DFT results

1. tavorite LiFe(SO$_{4}$)F [#2]: r2SCAN+U formation energy -2.0 eV per atom